Calculated properties

Compound; Space group; System; Functional; Remark; Result
Zr₂Au₄Ag₃; C2/m; -; hybrid DFT (HSE06); -; density of states within about 0.2 eV of the Fermi level 0.310 states/eV per atom
CaTiN₂; P3m1; -; DD-r²SCANH; -; theoretical band gap 2.60 eV
Nb₂Cr₃Ru; R3̄m; -; MACE-MPA-0 (machine-learned potential); without LO-TO splitting; highest zone-center phonon frequency 283 cm-1
AgZnNbO₄; C2; ordered C2 structure; AM05; -; theoretical band gap 1.39 eV
KGaBr₆; P1; -1% [001] uniaxial strain; DFT-PBEsol; -; volume 36.5 Å³/atom
Zr2Ti4TaMoGe4; I4mm; -; DFT-PBEsol; -; "elastic constant C33 309.1 GPa; elastic constant C44 64.83 GPa; Poisson's ratio (Hill average) 0.325; longitudinal speed of sound in a polycrystal 5.532 km/s; transverse speed of sound in a polycrystal 2.817 km/s; elastic Debye temperature 369.6 K"
Ge₅SSe₂Te₂; R3̄m; -; AM05; doubtful: the gap is so narrow that the bands may be crossed or inverted; theoretical smallest direct gap 0.205 eV
AuNdO₂; R3̄m; -; hybrid DFT (HSE06); -; net magnetic moment 0.75 μB/atom
Sc₃Pd₂Cu; P3̄m1; constrained to the Sc₃Au₂Cu lattice; MACE-MPA-0 (machine-learned potential); -; "shear modulus (Hill average) 32.88 GPa; Young's modulus (Hill average) 85.28 GPa; elastic constant C11 115.3 GPa; elastic constant C12 48.93 GPa; elastic constant C13 46.73 GPa; elastic constant C33 114.4 GPa"
SnGe₃STeSe₂; Amm2; -; PET-MAD-S 1.6 (machine-learned potential); doubtful: the cell's symmetry or starting geometry may have kept it from a lower structure; formation energy -0.17 eV/atom
CaZrNb₂O₈; I4̄m2; -; rSCAN; -; volume 13.8 Å³/atom
monoclinic AlNbO₄; C2/m; strained +3% in shear between [100] and [010]; hybrid DFT (HSE06); doubtful; hole mass (harmonic mean over directions) 2.822 m_e